[r2SCAN] MgZnCl4, sheet: electron affinity = 3.13 eV
[PBE+U] ZnO, -1% uniaxial strain along [1-100]: mean electron effective mass = 0.21 m_e; vs observed: unstrained ZnO (P63mc): electron mass 0.26 m_e (average over directions if wurtzite)
[PET-OMat-S+D3(BJ) (machine-learned potential)] ZrWAg2S4 [P3m1], at 0.5 GPa: volume = 18.3 Å³/atom
[r²SCAN+D3(BJ)-ATM] Cs4BiTaCl12 [R-3m]: hole mass (harmonic mean over directions) = 2.671 m_e